* ZrO₂ in the antipolar Pbca structure, dual-substituted on the cation sublattice with 6.25% Ge and 6.25% Sn, zero stress, one Zr₂₈Ge₂Sn₂O₆₄ special quasirandom structure (SQS): r²SCAN+rVV10 CN_eff(Ge) 5.8, average bond length lav of Ge 1.953 Å, CN_eff(Zr) 6.8, average bond length lav of Zr 2.146 Å, CN_eff(Sn) 6.6, average bond length lav of Sn 2.125 Å